Crystal	Space group	Case	Theory	Remark	Result
LaRe2SiC	Cmcm	-	SevenNet-l3i5 (machine-learned potential)	without LO-TO splitting	highest zone-center phonon frequency 767 cm⁻¹
HfZrO3Te	-	sheet, +2% uniaxial strain along a shortest lattice vector	HSE06@PBE	-	calculated smallest direct gap 1.551 eV